DFT results

compound  symmetry  case  method  result
AgOTeY  P3m1  -  PBEsol  density of states within about 0.2 eV of the Fermi level 0.306 states/eV per atom; mean Fermi velocity 3.114 10⁵ m/s
Cu6Hg3As4S12  R3  +1.5% uniaxial strain along [0001]  r2SCAN  electron effective mass 0.12 m_e